DFT results

At the transition-state theory on PBEsol with r²SCAN+rVV10's prefactor level, a Pd adatom on Mo(211) (remark: the same calculation in r2SCAN+rVV10 missed its lab check on barriers) shows a rate per path of hopping in the easiest direction (25 °C) of 1.7e+07 s⁻¹, a rate per path of hopping in the easiest direction (100 °C) of 1.7e+08 s⁻¹, a rate per path of hopping in the easiest direction (250 °C) of 2.3e+09 s⁻¹ and a rate per path of hopping in the easiest direction (400 °C) of 9.6e+09 s⁻¹.

According to HSE06 on r²SCAN geometries, an O atom (bonded to 1 In, 1 Ga and 2 Zn; to 1 Ga and 2 Zn without the defect; 3.28 Å from the defect) at an O vacancy with one H 2.5 Å away (charge -1; as H on metal; the missing O was bonded to 1 Ga and 2 Zn; the metals nearest to the vacant site are Zn at 1.3 Å, Ga at 1.7 Å, Ga at 2.8 Å, Zn at 2.9 Å and Zn at 3.4 Å) in amorphous mixed oxide of indium, gallium and zinc in the atomic proportions 1:3:6 (remark: such values missed their lab check; a learned potential made the glass; metals trap two of the electrons, and in HSE06 such forms are almost never as stable as charge +1) has a quadrupole coupling C_Q of ¹⁷O of 2.01 MHz.

According to PBEsol on r²SCAN geometries, one impact of a neutral 25 eV Ar atom on hydroxylated monoclinic HfO2(-111), with 2.3 terminal OH, 2.3 bridging OH and 2.3 H2O per nm² (incident along the normal, aimed at a point 0.1 Å from the highest Hf atom, on a line that passes 1.78 Å from O 1.0 Å below the top and 0.10 Å from Hf 2.1 Å below the top, slab at 0 K, at the moment of the greatest force on the projectile) (remark: not checked against measurements; one trajectory, not a mean) has a potential energy (relative to the slab at rest and the projectile far away) of 19.36 eV.

At the RPBE on r²SCAN geometries level, Cr incorporated on the Ti sublattice (Cr<sub>Ti</sub>) in titanium carbide (space group Fm-3m, No. 225) (rich limits set by the pure elements or spontaneous vacancies, ignoring other compounds) (remark: not checked against measurements) shows a solution energy (Ti-rich, Cr from bulk Cr) of 0.84 eV and a solution energy (C-rich, Cr from bulk Cr) of 0.34 eV.

At the HISS level, Ni on La's site in hexagonal La2O3 (space group P-3m1) (net spin 1 μB at charge -2 and 0 μB at charge -3) (remark: it has rearranged away from the named sites; a lower electronic state was found; this method missed its lab check) shows a transition level above valence band (-2/-3) of 5.32 eV and a transition level below conduction band (-2/-3) of 0.57 eV.

At the r²SCAN ΔSCF on r²SCAN+rVV10 geometries level, a C atom (in a molecule with no bond to the surface; bonded to 3 H and O; one of 3 alike) of intact adsorbed PO(OMe)3 on α-cristobalite SiO2(101) with 4.9 single silanols per nm² (coverage 0.61 per nm²) (remark: its lab check passed, but had no case like this) shows a core-level C 1s binding energy (from the vacuum level of the adsorbate-free surface, calibrated to one measured line) of 292.79 eV.

According to r²SCAN, C incorporated on the Si sublattice (C<sub>Si</sub>) in β-silicon nitride (net spin 0 μB at charge -2 and 1 μB at charge -3) (remark: one charge is never the lowest (negative U); one vibration describes it poorly; from an extrapolated curve; such barriers missed their lab check, and real ones can be far lower) has a Marcus capture barrier (electron capture at charge -2) of 0.36 eV.

According to PBE0-D3(BJ) on r²SCAN+rVV10 geometries, the reaction Si-CH3 + CH3OH → Si-OCH3 + CH4 of one molecule with one Si-CH3 bond in organosilicate glass (SiCOH) with one methyl group to three Si (modelled as Si30C10O55H30) (at one 1.83 Å bond picked as typical, with the attacked Si bonded to O at 1.61, O at 1.62, O at 1.64 and C at 1.83 Å, and the leaving C to 3 H and 1 Si at angles of 110°, 111° and 112° to the bond) (remark: not checked against measurements; the glass is a bond-switching model) has an energy of the molecule beside the bond before it reacts (relative to the free gas and the empty glass) of -0.10 eV.

At the ωB97X-D3(BJ) level, the gas-phase protolysis SiHCl2F + HF → SiCl2F2 + H2 shows a Si-F distance (new bond in the first product) of 1.58 Å, a Si-F Mayer bond order (new bond in the first product) of 1.19, a Hirshfeld charge on the Si in the first product of 0.50 e, a H-H distance (new bond in the second product) of 0.76 Å and a H-H Mayer bond order (new bond in the second product) of 1.00.

According to PBEsol on HSE06 geometries, Ru incorporated on the Al sublattice (Ru<sub>Al</sub>) in aluminum nitride (charge -2, spin 3/2, about C3v symmetry, nucleus: Al with 4 N at 1.82 to 1.93 Å, 2.91 Å from the atom with the most spin, mean of 3 alike) has a quadrupole coupling eQVzz/h of ²⁷Al of -6.32 MHz and a net spin on the atom (in its Voronoi cell) of 0.017 electrons.

At the r²SCAN+rVV10 level, a surface Cu atom (bonded to 9 Cu, and to Cl of the adsorbate; level with the adsorbate-free surface's top heavy atom; one of 6 alike) beside the adsorbed product of the step WCl4* → WCl3* + Cl* (earlier: WCl5 dissociates at its bond to Cl) on bare (111)-oriented copper surface (coverage 1.14 per nm²) (remark: the product may have lower forms) shows a shortest bond length Cu-Cu of 2.48 Å, a longest bond length Cu-Cu of 2.60 Å and a bond length Cu-Cl (to the adsorbate) of 2.39 Å.

At the LAK ΔSCF on r²SCAN geometries level, an In atom (neighbours O at 2.05, 2.11, 2.12, 2.20 and 2.33 Å; nearest metal Zn at 3.03 Å; 2.74 Å from the defect) at interstitial H (charge +1; as a hydroxyl; nearest metals In at 2.6 Å, In at 2.6 Å, In at 2.7 Å, Zn at 2.8 Å and Zn at 2.9 Å) in indium zinc oxide (amorphous, 2 In per 1 Zn) (remark: not checked against measurements; a learned potential made the glass; without the cell's charged background, about 0.2 eV higher per unit of positive charge) shows a core-level In 3d binding-energy shift (relative to its element's mean in the defect-free film) of 0.32 eV.

At the r²SCAN+rVV10 level, a shorted capacitor of polar (Pca21) Hf0.5Zr0.5O2 (111) between Pt(111) electrodes (6 cation planes thick, ordered alloy, fcc Pt strained to fit the film, abrupt single-domain model, polarization counted from cubic fluorite, with 1/2 O removed and 1/2 N added for each outermost cation at its top interface, polarized toward the top interface, at the interface that the polarization points away from) (remark: not checked against measurements; an electrode reconstructed) shows an areal density of contacts from the film's Zr to the electrode's Pt of 11.0 per nm², a shortest length of contacts from the film's Zr to the electrode's Pt of 3.09 Å and a mean length of contacts from the film's Zr to the electrode's Pt of 3.40 Å.

At the PBEsol on HSE06 geometries level, F incorporated on the O sublattice adjacent to La incorporated on the Zr sublattice (F<sub>O</sub>–La<sub>Zr</sub>) in HZO (space group Pc, No. 7) (polar orthorhombic phase, Hf and Zr in alternate (001) planes, charge -1, spin 1/2, on the O site with 1 Hf and 2 Zr at a mean 2.11 Å, about C1 symmetry, nucleus: La with 7 O at 2.21 to 2.91 Å and 1 F at 2.45 Å, part of the defect, 4.02 Å from the atom with the most spin) (remark: hardly checked against measurements for such a metal; this charge is never the stable one; the isotropic part lacks core polarization) shows an isotropic ¹³⁹La hyperfine coupling a of -0.32 MHz and an axial ¹³⁹La hyperfine coupling b (A∥ = a + 2b) of 0.16 MHz.

At the r²SCAN+rVV10 level, cleavage on the (0001) plane of molybdenum diselenide (space group P6<sub>3</sub>/mmc, No. 194) (2H polytype, cut between atomic planes 3.24 Å apart, with Se outermost on both sides) shows a traction (at a rigid opening of 0.15 Å) of 0.84 GPa, a traction (at a rigid opening of 0.3 Å) of 1.33 GPa, a traction (at a rigid opening of 0.45 Å) of 1.59 GPa, a traction (at a rigid opening of 0.6 Å) of 1.68 GPa, a traction (at a rigid opening of 0.67 Å) of 1.70 GPa and a traction (at a rigid opening of 0.8 Å) of 1.66 GPa.

According to rev-vdW-DF2, CH<sub>3</sub>OH(ads) → CH<sub>2</sub>OH(ads) + H(ads) on Ru(0001) with 1.3 nm⁻² of preadsorbed 2,4-dimethylpentadienyl (1.59 nm² cell, dmpd: 2,4-dimethylpentadienyl) (remark: not checked against measurements) has a reaction energy (each species adsorbed separately) of -0.21 eV.

At the r²SCAN level, H migration by the interstitial mechanism in Ti3SiC2 (space group P63/mmc) (at the highest saddle for diffusion in three dimensions, H next to 1 C) shows a vibrational energy ħω of H in the fixed host (lower of two modes across the path) of 255 meV and a vibrational energy ħω of H in the fixed host (higher of two modes across the path) of 308 meV.

According to r²SCAN, cobalt aluminide (space group Pm-3m, No. 221) (under a constant hydrostatic pressure of 8 GPa, in tension along [111], other stresses relaxed, stress and strain counted from the hydrostatic state) (remark: run without spin, though a magnetic state lies lower at the highest stress) has a distance between the Co-Al neighbours that the load stretches most (at 27.5% tensile strain) of 3.075 Å, a distance between the Co-Al neighbours that the load stretches most (at 30% tensile strain) of 3.136 Å and a distance between the Co-Al neighbours that the load stretches most (at 32.5% tensile strain) of 3.196 Å.

According to r²SCAN with semicore states, an In atom (bonded to 6 O at 2.09 to 2.40 Å) (the higher in coupling of 2 such) in amorphous mixed oxide of indium, gallium and zinc in the atomic proportions 10:1:1 (defect-free, quenched sample 6) (remark: such values missed their lab check, which had only other elements; a learned potential made the glass) has a quadrupole coupling C_Q of ¹¹⁵In of 281 MHz.

According to r²SCAN, a free-standing 2.4 nm thick (111) film of ScAl<sub>2</sub> (space group Fd-3m, No. 227) (21 atomic layers, both faces Al-terminated and cut 1.64 Å above the next Sc layer, 300 K, current along [1-21]) (remark: not checked against measurements) has a ballistic conductance per width (Fermi level shifted by -0.2 eV) of 15.2 G₀/nm, a ballistic conductance per width (Fermi level shifted by -0.1 eV) of 14.9 G₀/nm, a ballistic conductance per width (Fermi level shifted by +0.1 eV) of 10.8 G₀/nm and a ballistic conductance per width (Fermi level shifted by +0.2 eV) of 10.6 G₀/nm.

At the HSE06-D3(BJ)//r²SCAN+rVV10 level, the reaction O-TiI3* + H2O → O-TiI2(OH)* + HI (co-reactant's ligand exchange; following O-H* + TiI4 → O-TiI3* + HI; the grafted Ti is bonded to one O and one OH of the surface) on hydroxylated anatase TiO<sub>2</sub>(001) surface with a terminal OH density of 4.7 nm⁻² (1.28 nm² cell) (remark: r2SCAN+rVV10 missed its lab check on barriers; a higher saddle may lie on the way; the barrier may be largely the molecule's release from another site; the saddle covers only part of the step) shows an activation barrier (from the adsorbed state) of 0.99 eV, a transition-state energy (relative to the separated reactants) of 0.04 eV, a reverse barrier (from an intermediate) of 0.56 eV and an overall barrier (largest rise from any state to a later one, desorption included) of 1.06 eV.

According to DD-RSH-CAM + a hydrogenic model with r²SCAN's band mass, Te incorporated on the As sublattice (Te<sub>As</sub>) in Al<sub>8</sub>SbAs<sub>7</sub> (space group F-43m, No. 216) (an ordered alloy, on the 24g site with 4 Al neighbours at a mean 2.47 Å) (remark: this method missed its lab check) has a transition level above valence band (+1/0) of 1.75 eV and a transition level below conduction band (+1/0) of 0.03 eV.

At the HSE level, Ca on Al's site next to N on O's site in α-Al2O3 (space group R-3c) (charge -1, spin 1/2, about C1 symmetry, nucleus: Ca with 5 O at 2.07 to 2.29 Å and 1 N at 2.31 Å, part of the defect, 2.31 Å from the atom with the most spin) shows a quadrupole coupling eQVzz/h of ⁴³Ca of -4.43 MHz, a field-gradient asymmetry η of 0.25, a net spin on the atom (in its Voronoi cell) of 0.028 electrons, a net s spin on the atom (in its PAW sphere) of 0.007 electrons, a net p spin on the atom (in its PAW sphere) of 0.007 electrons and a net d spin on the atom (in its PAW sphere) of 0.013 electrons.

At the GGA-PBEsol level, AlN:Hf,C (layered hexagonal, planarity enforced, Hf = 2.08% of cations, C = 2.08% of anions) (stress-free, one quasi-random Al47HfCN47 cell) (remark: not checked against measurements) shows a lattice constant a of 3.312 Å and a lattice constant c of 4.167 Å.